Simulation summary

Si(001)-(2×1):H surface, apart from the reacting sites, reaction Si2H6(g) → Si2H5* + H* (dissociative adsorption) at the two atoms of one dimer (bare Si and bare Si), 2.36 nm² cell; HSE06-D3(BJ)//r²SCAN+rVV10 with a ωB97M-V cluster correction (remark: r2SCAN+rVV10 missed its lab check on barriers); energy barrier measured from the adsorbed state: 0.27 eV; saddle-point energy relative to the separated reactants: -0.30 eV; barrier for the reverse reaction: 2.32 eV; Ea,overall (largest energy increase from any state to a later one): 0.27 eV
amorphous SiO2 with 4.1 OH per nm², reaction W(CO)6 → W(CO)5* + CO, 1.45 nm² cell; r²SCAN+rVV10 (remark: this method missed its lab check on barriers; one patch of a glass that a learned potential made; the slab has a lower form); reaction barrier from the adsorbed state: 1.35 eV; ETS − E(separated reactants): 0.58 eV